Calculated properties

Zr<sub>2</sub>Pd<sub>3</sub>Te<sub>10</sub> (P-1), neutral antisite palladium on the tellurium sublattice (site 1 of 5), 30-atom simulation cell, with respect to the elemental phases by rVV10 => defect formation energy 0.57 eV